Simulation summary

r2SCAN+rVV10 run on melt-quenched amorphous Al₀.₇₇La₀.₂₃O₁.₁₅N₀.₂₄ (remark: a learned potential made the glass) finished: mass per unit volume = 4.033 g cm⁻³, elastic modulus = 115.539 GPa, ⟨CN_cation⟩ = 4.769, average bond distance = 2.038 Å, ΔEf = -2.988 eV per atom
r2SCAN+rVV10 run on melt-quenched amorphous ZrO₂–HfO₂–Ta₂O₅ (42.1 mol% ZrO₂, 40.9 mol% HfO₂, 17 mol% Ta₂O₅) (remark: a learned potential made the glass) finished: mass per unit volume = 7.676 g cm⁻³, elastic modulus = 129.425 GPa, ⟨CN_cation⟩ = 6.384, average bond distance = 2.086 Å, ΔEf = -3.482 eV per atom
r2SCAN+rVV10 run on amorphous Zn57Sn43 oxide (remark: a learned potential made the glass) finished: mass per unit volume = 6.214 g cm⁻³, elastic modulus = 115.393 GPa, ⟨CN_cation⟩ = 5.012, average bond distance = 2.034 Å, ΔEf = -1.681 eV per atom
r2SCAN+rVV10 run on amorphous Al51B32Zr17 oxide (remark: a learned potential made the glass) finished: mass per unit volume = 3.358 g cm⁻³, elastic modulus = 126.307 GPa, ⟨CN_cation⟩ = 4.524, average bond distance = 1.807 Å, ΔEf = -3.071 eV per atom